{"formula": "Ba7Sb4O", "sg": "C2/m, #12", "xc": "r2SCAN meta-GGA", "hole conductivity effective mass (directional harmonic mean) [m_e]": 1.849}
{"formula": "Th2S2SeH2", "sg": "R-3m", "case": "sheet, 1 layer", "xc": "r²SCAN+D3(BJ)", "hole conductivity effective mass (directional harmonic mean) [m_e]": 0.976}
{"formula": "ordered Mg0.25Hg0.75S", "sg": "P-43m, #215", "xc": "revTPSS", "hole conductivity effective mass (directional harmonic mean) [m_e]": 0.210}
{"formula": "Ba2Mg2AsPH2", "sg": "P31m, #157", "xc": "r2SCAN meta-GGA", "hole conductivity effective mass (directional harmonic mean) [m_e]": 0.626, "energy relative to the composition-weighted average of BaMgAsH and BaMgPH in their P3m1 forms [meV per atom]": 0.408}
{"formula": "SrAgSbSe3", "sg": "P21/m, #11", "xc": "DFT (PBEsol)", "remark": "doubtful", "hole conductivity effective mass (directional harmonic mean) [m_e]": 0.735}
{"formula": "Fr2Pd3Te4", "sg": "Fmmm, #69", "xc": "r2SCAN meta-GGA", "remark": "doubtful", "hole conductivity effective mass (directional harmonic mean) [m_e]": 0.774}
{"formula": "MgAlGaSe2Te2", "sg": "C2, #5", "xc": "DFT-LDA", "hole conductivity effective mass (directional harmonic mean) [m_e]": 0.293, "energy relative to the composition-weighted average of MgGa2Se2Te2 and MgAl2Se2Te2 in their C2 forms [meV per atom]": 1.980}
{"formula": "Sc2S2Te", "sg": "Immm, #71", "xc": "DFT-LDA", "hole conductivity effective mass (directional harmonic mean) [m_e]": 0.251}
{"formula": "Ba4SeTe3", "sg": "Cmmm", "xc": "DFT-LDA", "hole conductivity effective mass (directional harmonic mean) [m_e]": 0.431}
{"formula": "AlBiTaNbO8", "sg": "P2", "xc": "DFT (PBEsol)", "hole conductivity effective mass (directional harmonic mean) [m_e]": 0.979, "ω_max(Γ) of the simulation cell [cm-1]": 784.4, "optical transition energy (median) [eV]": 6.362}
{"formula": "Ag2AlF5", "sg": "Immm, #71", "xc": "r2SCAN meta-GGA", "remark": "doubtful", "hole conductivity effective mass (directional harmonic mean) [m_e]": 4.783}
{"formula": "CrSeI", "sg": "P21/m", "case": "sheet, 1 layer", "xc": "HSE12s", "hole conductivity effective mass (directional harmonic mean) [m_e]": 0.519, "maximum spin magnetic moment on a single atom [μ_B]": 3.264}
{"formula": "Sn3S5Se", "sg": "P31m, #157", "case": "ultrathin sheet, 1 layer", "xc": "r²SCAN+D3(BJ)", "hole conductivity effective mass (directional harmonic mean) [m_e]": 0.484}
{"formula": "YScIn2N4", "sg": "P21/m, #11", "xc": "SOGGA", "remark": "doubtful", "hole conductivity effective mass (directional harmonic mean) [m_e]": 0.503}
{"formula": "ordered Si0.5Ge0.5S2", "sg": "P21, #4", "xc": "HSE06+D3(BJ)", "hole conductivity effective mass (directional harmonic mean) [m_e]": 1.499}
{"formula": "AsP5", "sg": "Cm, #8", "xc": "DFT-LDA", "remark": "doubtful: the gap is so narrow that the bands may be inverted", "hole conductivity effective mass (directional harmonic mean) [m_e]": 0.352}